| Compound | Symmetry | Case | Method | Remark | Result | lab value |
|---|---|---|---|---|---|---|
| 15R-ZnS | R3m | - | M06-SX | - | computed smallest valence-to-conduction band gap at the same k-point 3.458 eV | ZnS (β, zincblende, F-43m): band gap 3.84 eV |
| monoclinic C<sub>5</sub>H<sub>5</sub>Cl<sub>3</sub>Zr | P2<sub>1</sub>/m | pressure: 1.5 GPa | PET-OMat-S+D3(BJ) (machine-learned potential) | - | V/N 13.3 Å3/atom | - |
| hexagonal Ni<sub>2</sub>Cu<sub>2</sub>InSb | P-6m2 | - | DFT (PBEsol) | without LO-TO splitting | maximum zone-center phonon frequency (no LO-TO splitting) 225 cm-1 | - |
| monoclinic Ce<sub>2</sub>Ru<sub>2</sub>Al<sub>2</sub>C | C2/m | -1.5% strain along the [100] axis, no transverse cell relaxation | DFT (PBEsol) | - | average DOS within approximately ±0.2 eV of the Fermi level 1.723 states/eV per atom; spin polarization near E<sub>F</sub> 42.96 %; largest single-site spin moment (m<sub>max</sub>) 0.341 μB; elastic strain energy 1.377 meV per atom; stress along the uniaxial loading direction (positive for tension) -1.834 GPa | - |